Task: estimate the DD-r2SCAN result for Mn incorporated on the Si sublattice (MnSi) in 4H-SiC (global-minimum configuration found for each charge state) (remark: not checked against measurements).
Answer: minimum eigenvalue of the elastic dipole tensor P(q = -1), electron chemical potential at the VBM (positive for a defect that expands the host) 4.4 eV, intermediate principal double-force moment of the defect (elastic dipole, positive = expansive), charge -1, Fermi level at the top of the valence band 9.6 eV and elastic dipole tensor, max. principal value (q = -1, EF at VBM, > 0 for expansion) 9.6 eV